Simulation summary

Compound  Space group  Method  Result  experimental value
Ga3Zn13  Amm2  r2SCAN  mean Bader charge (Zn) 0.01 e; mean Bader charge (Ga) -0.03 e  -
GeO2  I-42d  HSE06  calculated least direct gap 6.05 eV; calculated band gap with spin-orbit coupling 5.78 eV  GeO2 (rutile, P42/mnm): band gap 4.68 eV
Ag2AuIn  I-4m2  r2SCAN  colour CIELAB (L*) 87; colour CIELAB (a*) 1; colour CIELAB (b*) 4; colour CIELAB (C*) 4  -
Cl8NpSn2Tl  P-1  r2SCAN+rVV10  formation energy -1.59 eV/atom  -
Au3Ga2Mg3  C2/m  r2SCAN  interband ε2 (3 eV) 6.2; interband ε2 (5 eV) 3.0  -
Co2Hf6N  P21/c  r2SCAN  plasma frequency 1.59 eV; rms Fermi velocity 1.44 ×10⁵ m/s; resistivity times mean free path 30.4 ×10⁻¹⁶ Ω m²; lowest plasma frequency 1.26 eV; highest plasma frequency 1.91 eV; resistivity times mean free path along best axis 21.4 ×10⁻¹⁶ Ω m²  -
AuNb6Ru  Pm-3  r2SCAN  plasma frequency 3.04 eV; rms Fermi velocity 3.15 ×10⁵ m/s; resistivity times mean free path 18.2 ×10⁻¹⁶ Ω m²  -
PdPtZn6  Fmmm  r2SCAN  states at Fermi level with spin-orbit coupling 0.28 per eV per atom  -
In3SnSr2Zn4  P-4m2  r2SCAN  interband ε2 (3 eV) 17; interband ε2 (5 eV) 4.4  -
O7Sc3W  C2221  r2SCAN+U shifted to the HSE06 gap  refractive index at long wavelengths 2.27; electronic permittivity 5.14; refractive index at 589 nm 2.37; birefringence at long wavelengths 0.098; birefringence at 589 nm 0.132; onset of direct absorption at 1 per μm 1.92 eV  -
Li8HgGa2  R-3m  r2SCAN  states at Fermi level with spin-orbit coupling 0.34 per eV per atom  -
RbMgRuCl6  P312  r2SCAN+rVV10  volume 27.7 Å³/atom  -